{"compound": "BaPbW2O8", "space_group": "I-4", "method": "DFT-r2SCAN", "density [g/cm³]": 7.30, "energy above competing phases [meV/atom]": 6, "cohesive energy [eV/atom]": 6.10}
{"compound": "ZrO2", "space_group": "Pbcn", "measured": "ZrO2 (P21/c): cohesive energy 7.59 eV per atom (atomization enthalpy at 298 K, from measured heats, thermochemical cycle); ZrO2 (α, P21/c): density 5.68 g/cm³", "method": "DFT-r2SCAN", "density [g/cm³]": 5.48, "energy above competing phases [meV/atom]": 41, "cohesive energy [eV/atom]": 7.49}
{"compound": "ZrRhGa", "space_group": "P-62m", "method": "r2SCAN+rVV10", "density [g/cm³]": 8.73, "energy above competing phases [meV/atom]": -21, "cohesive energy [eV/atom]": 5.85, "states at Fermi level [per eV per atom]": 0.63}
{"compound": "Li2PbSnS4", "space_group": "I-42m", "method": "r2SCAN+rVV10", "density [g/cm³]": 4.44, "energy above competing phases [meV/atom]": 19, "cohesive energy [eV/atom]": 3.71}
{"compound": "Pb2IBr2Cl", "space_group": "Pmc21", "method": "r2SCAN+rVV10", "density [g/cm³]": 6.76, "energy above competing phases [meV/atom]": 12, "cohesive energy [eV/atom]": 3.06}
{"compound": "Li2NiSi", "space_group": "R-3m", "method": "DFT-r2SCAN", "density [g/cm³]": 3.53, "cohesive energy [eV/atom]": 3.50, "states at Fermi level [per eV per atom]": 0.371}
{"compound": "ScAgAu", "space_group": "I4mm", "method": "DFT-PBEsol", "density [g/cm³]": 10.82, "states at Fermi level [per eV per atom]": 0.37}
{"compound": "Hg3Ta2O2F8", "space_group": "P21/c", "method": "r2SCAN+rVV10", "density [g/cm³]": 7.48, "cohesive energy [eV/atom]": 4.76}
{"compound": "LiSCN", "space_group": "Amm2", "method": "r2SCAN+rVV10", "density [g/cm³]": 1.21, "cohesive energy [eV/atom]": 4.55}
{"compound": "Nb9Pd", "space_group": "R-3m", "method": "rev-vdW-DF2", "density [g/cm³]": 8.93, "states at Fermi level [per eV per atom]": 1.00}
{"compound": "NdAlO3", "space_group": "R-3c", "measured": "density 7030 kg/m³", "method": "DFT-r2SCAN", "density [g/cm³]": 6.86, "energy above competing phases [meV/atom]": -74}
{"compound": "LaSb2O4I", "space_group": "P4/mmm", "method": "r2SCAN+rVV10", "density [g/cm³]": 6.56, "cohesive energy [eV/atom]": 4.88}
{"compound": "Tl2Hg3SeS3", "space_group": "Cc", "system": "no spin", "method": "r2SCAN+rVV10", "density [g/cm³]": 8.40, "cohesive energy [eV/atom]": 2.41}
{"compound": "NaBaCeSbO6", "space_group": "F-43m", "method": "r2SCAN+rVV10", "density [g/cm³]": 5.84, "energy above competing phases [meV/atom]": 66, "cohesive energy [eV/atom]": 5.43}
{"compound": "Dy2CoAs2", "space_group": "P63/mmc", "method": "DFT-r2SCAN", "density [g/cm³]": 8.68, "energy above competing phases [meV/atom]": 205, "states at Fermi level [per eV per atom]": 0.26}
{"compound": "Li2GeTe2", "space_group": "Cm", "system": "no spin", "method": "r2SCAN+rVV10", "density [g/cm³]": 4.61, "cohesive energy [eV/atom]": 3.13}
{"compound": "Mg6NiSi2", "space_group": "P-62m", "method": "DFT-PBE", "density [g/cm³]": 2.62, "energy above competing phases [meV/atom]": 118, "cohesive energy [eV/atom]": 2.63, "states at Fermi level [per eV per atom]": 0.39}
{"compound": "BrF3", "space_group": "Cmc21", "method": "r2SCAN+rVV10", "density [g/cm³]": 3.81, "energy above competing phases [meV/atom]": -32, "cohesive energy [eV/atom]": 1.99}
{"compound": "BaCS3", "space_group": "R3m", "method": "r2SCAN+rVV10", "density [g/cm³]": 3.58, "energy above competing phases [meV/atom]": 157, "cohesive energy [eV/atom]": 4.73}
{"compound": "RbTiF5", "space_group": "P4/m", "method": "DFT-r2SCAN", "density [g/cm³]": 3.08, "energy above competing phases [meV/atom]": 29, "cohesive energy [eV/atom]": 4.97}
{"compound": "TlWO2F3", "space_group": "P21", "method": "DFT-r2SCAN", "density [g/cm³]": 6.86, "cohesive energy [eV/atom]": 5.09}
{"compound": "Sc2CN", "space_group": "R-3m", "method": "DFT-r2SCAN", "density [g/cm³]": 3.96, "states at Fermi level [per eV per atom]": 0.41}
{"compound": "Ga2Se3", "space_group": "R3m", "method": "r2SCAN+rVV10", "density [g/cm³]": 5.34, "energy above competing phases [meV/atom]": 77}
{"compound": "V2IrB2", "space_group": "Cmmm", "method": "DFT-r2SCAN", "density [g/cm³]": 10.46, "cohesive energy [eV/atom]": 6.52, "states at Fermi level [per eV per atom]": 0.58}
{"compound": "YAu2Al", "space_group": "P63/mmc", "method": "DFT-PBE", "density [g/cm³]": 10.36, "energy above competing phases [meV/atom]": 11, "cohesive energy [eV/atom]": 4.20, "states at Fermi level [per eV per atom]": 0.50}
{"compound": "SrLaAlO4", "space_group": "I4mm", "measured": "SrLaAlO4 (tetragonal, I4/mmm): density 5.93 g/cm³", "method": "DFT-r2SCAN", "density [g/cm³]": 5.95, "energy above competing phases [meV/atom]": -10}
{"compound": "Ba2PbSb2", "space_group": "Immm", "method": "r2SCAN+rVV10", "density [g/cm³]": 6.59, "energy above competing phases [meV/atom]": 7, "cohesive energy [eV/atom]": 3.61, "states at Fermi level [per eV per atom]": 0.33}
{"compound": "TlSbAs4S2", "space_group": "Pc", "method": "r2SCAN+rVV10", "density [g/cm³]": 5.65, "energy above competing phases [meV/atom]": 32, "cohesive energy [eV/atom]": 3.12}
{"compound": "Bi2InSe4I", "space_group": "R3m", "method": "r2SCAN+rVV10", "density [g/cm³]": 6.79, "energy above competing phases [meV/atom]": 17, "cohesive energy [eV/atom]": 3.02}
{"compound": "BaAl2", "space_group": "P6/mmm", "method": "DFT-r2SCAN", "density [g/cm³]": 3.34, "energy above competing phases [meV/atom]": 33, "cohesive energy [eV/atom]": 3.34, "states at Fermi level [per eV per atom]": 0.60}
{"compound": "petříčekite (CuSe2)", "method": "r2SCAN+rVV10", "density [g/cm³]": 6.37, "energy above competing phases [meV/atom]": -29, "cohesive energy [eV/atom]": 3.33, "states at Fermi level [per eV per atom]": 0.46}
{"compound": "Mg2TlGa", "space_group": "Fm-3m", "method": "DFT-PBEsol", "density [g/cm³]": 6.30, "states at Fermi level [per eV per atom]": 0.30}